First-principles data

## 4H-silicon carbide, pair made of a substitutional germanium impurity at the silicon site and a substitutional vanadium impurity at the silicon site, 4H polytype, charge 0, spin 1/2, on the hexagonal site of Si and the quasi-cubic site of Si, about Cs symmetry, nucleus: C with 2 Si at 1.86 Å, 1 Ge at 1.96 Å and 1 V at 1.98 Å, 1.98 Å from the atom with the most spin
PBEsol on HSE06 geometries results
A_iso(¹³C): -16.9 MHz
¹³C anisotropic hyperfine parameter b (A∥ = a + 2b): -1.19 MHz
Voronoi spin population of the atom: -0.001 electrons

## cubic diamond (carbon), Mg_C–V_C, charge -2, spin 1, about D3d symmetry, nucleus: C with 4 C at 1.50 to 1.55 Å, 1.5 Å from the atom with the most spin, mean of 12 alike
HSE results
A_iso(¹³C): -3.67 MHz
¹³C anisotropic hyperfine parameter b (A∥ = a + 2b): 0.67 MHz
Voronoi spin population of the atom: 0.004 electrons
site-projected net spin of s character (PAW sphere): -0.001 electrons
PAW-sphere p spin population of the atom: 0.001 electrons

## quartz (silica) (P3₂21), C_Si–Zr_Si, charge +1, spin 1/2, about C1 symmetry, nucleus: C with 3 O at 1.25 to 1.30 Å, part of the defect, 2.61 Å from the atom with the most spin
HSE results
A_iso(¹³C): -0.25 MHz
¹³C anisotropic hyperfine parameter b (A∥ = a + 2b): 1.03 MHz
Voronoi spin population of the atom: 0.001 electrons

## wurtzite aluminum nitride (P6₃mc), C_N–O_N, charge +1, spin 1/2, about C1 symmetry, nucleus: C with 4 Al at 1.91 to 2.04 Å, part of the defect and with the most spin
r²SCAN on HSE06 geometries results
remark: in a test radical the isotropic part was over 25% off the all-electron value
A_iso(¹³C): 62.4 MHz
¹³C anisotropic hyperfine parameter b (A∥ = a + 2b): 55.0 MHz

## β-Si3N4 (P63/m), C on Si's site next to Ti on Si's site, charge -3, spin 1/2, about C1 symmetry, nucleus: C with 3 N at 1.43 to 1.51 Å and 1 Si at 1.88 Å, part of the defect, 3.12 Å from the atom with the most spin
HSE results
A_iso(¹³C): 2.65 MHz
¹³C anisotropic hyperfine parameter b (A∥ = a + 2b): 0.55 MHz
Voronoi spin population of the atom: -0.001 electrons

## alpha-alumina, C_Al–V_Al, charge +2, spin 2, about C1 symmetry, nucleus: C with 3 O at 1.28 to 1.29 Å, part of the defect, 6.86 Å from the atom with the most spin
PBEsol on HSE06 geometries results
remark: the ground state is unsure
A_iso(¹³C): -0.08 MHz
¹³C anisotropic hyperfine parameter b (A∥ = a + 2b): 0.17 MHz
Voronoi spin population of the atom: -0.001 electrons